Calculated properties

Q: What does ωB97X-D3(BJ) give for the transition state of the gas-phase ligand exchange WH2Cp2 + AlCl3 → WHCp2Cl + AlHCl2 (singlet PES)?
A: The W-H distance (breaking bond) is 2.45 Å, the W-H Mayer bond order (breaking bond) is 0.26, the Al-Cl distance (breaking bond) is 2.18 Å, the Al-Cl Mayer bond order (breaking bond) is 0.86, the W-Cl distance (forming bond) is 3.03 Å and the W-Cl Mayer bond order (forming bond) is 0.33.

Task: estimate the ωB97X-D3(BJ) result for gaseous WH2Cl2⁺ (doublet, cation of: dichlorodihydridotungsten).
Answer: W-H distance (center to ligand) 1.671 Å, W-Cl distance (center to ligand) 2.156 Å, Cl-W-Cl angle 135 degrees, smallest Cl-W-H angle 104 degrees, largest Cl-W-H angle 105 degrees and H-W-H angle 98 degrees

Q: What does ωB97X-D3(BJ) give for gas-phase ligand exchange between WCl5 and SiH2Cl2 to form WHCl4 and SiHCl3?
A: The W-H distance (new bond in the first product) is 1.68 Å, the W-H Mayer bond order (new bond in the first product) is 0.93, the Hirshfeld charge on the W in the first product is 0.49 e, the Si-Cl distance (new bond in the second product) is 2.03 Å, the Si-Cl Mayer bond order (new bond in the second product) is 1.22 and the Hirshfeld charge on the Si in the second product is 0.35 e.

Q: What does ωB97X-D3(BJ) give for the transition state of the gas-phase ligand exchange WH2Cp2 + Al(CH3)2Cl → WHCp2Cl + AlH(CH3)2 (singlet PES)?
A: The W-H distance (breaking bond) is 2.45 Å, the W-H Mayer bond order (breaking bond) is 0.29, the Al-Cl distance (breaking bond) is 2.25 Å, the Al-Cl Mayer bond order (breaking bond) is 0.70, the W-Cl distance (forming bond) is 2.99 Å and the W-Cl Mayer bond order (forming bond) is 0.37.

Q: What does ωB97X-D3(BJ) give for gas-phase ligand exchange between WCl5 and AlH3 to form WHCl4 and AlH2Cl?
A: The W-H distance (new bond in the first product) is 1.68 Å, the W-H Mayer bond order (new bond in the first product) is 0.93, the Hirshfeld charge on the W in the first product is 0.49 e, the Al-Cl distance (new bond in the second product) is 2.10 Å, the Al-Cl Mayer bond order (new bond in the second product) is 1.18 and the Hirshfeld charge on the Al in the second product is 0.52 e.

Task: estimate the ωB97X-D3(BJ) result for gaseous WH2F4⁻ (doublet, anion of: tetrafluorodihydridotungsten).
Answer: W-H distance (center to ligand) 1.697 Å, W-F distance (center to ligand) 1.932 Å, smallest F-W-F angle 88 degrees, largest F-W-F angle 171 degrees, smallest F-W-H angle 80 degrees and largest F-W-H angle 144 degrees

Q: What does ωB97X-D3(BJ) give for the gas-phase ligand exchange WH2Cp2 + Al(CH3)3 → WH(CH3)Cp2 + AlH(CH3)2?
A: The W-H distance (reacting bond in the first reactant) is 1.70 Å, the W-H Mayer bond order (reacting bond in the first reactant) is 0.90, the Hirshfeld charge on the W in the first reactant is 0.17 e, the Al-C distance (reacting bond in the second reactant) is 1.96 Å, the Al-C Mayer bond order (reacting bond in the second reactant) is 1.05 and the Hirshfeld charge on the Al in the second reactant is 0.59 e.

Task: estimate the ωB97X-D3(BJ) result for gaseous WHF2⁺ (triplet, cation of: difluorohydridotungsten).
Answer: W-H distance 1.678 Å, W-F distance (center to ligand) 1.784 Å, F-W-F angle 144 degrees and F-W-H angle 108 degrees